TASK gives an O vacancy carrying 2 added H near the interface of an Al2O3 layer on Ga-terminated GaAs(001) (0.1 Å into the amorphous Al2O3 from interface 1, the upper cation-terminated (001) face of GaAs against Al2O3) (remark: one site in one model; one charge is only metastable; includes a wider rearrangement of the stack; the same calculation in HSE06 missed its lab check) a +2/+1 CTL relative to the GaAs VBM of 1.70 eV and a +1/0 CTL relative to the GaAs VBM of -0.45 eV.